Simulation summary

PBEsol ΔSCF on r²SCAN+rVV10 geometries predicts that a surface Co atom (bonded to 9 Co, and to S of the adsorbate; 0.1 Å above the adsorbate-free surface's top heavy atom; one of 2 alike) beside intact adsorbed H2S on bare Co(0001) slab (areal coverage of 1.19 per square nanometer) (remark: its calibration, in a metal, may not carry over; at best metastable, as a reacted form is lower; about the mean of a spin-split line) has a Co 2p3/2 core-level binding energy (CLBE, Fermi-level reference, aligned to one measured peak) of 778.21 eV.